Calculated properties

lone Ru adatom on two epitaxial Zn monolayers strained to the in-plane lattice of the underlying Cu(111) | r2SCAN+rVV10 (remark: this method missed its lab check on metal adatoms; probably depends on the cell's size; functionals disagree on its spin; the added element's arrangement is assumed; one such structure, met by chance) | adsorption energy from the free atom, once it has entered or rearranged the surface: -3.697 eV